Simulation summary

## HfMn4Al8 [I4/mmm]
r2SCAN results
mean spins with what they induce (Mn): 2.38 μB

## SrCaY₂Se₄ [P2/m]
r2SCAN+rVV10 results
elastic constant (C46): 22.7 GPa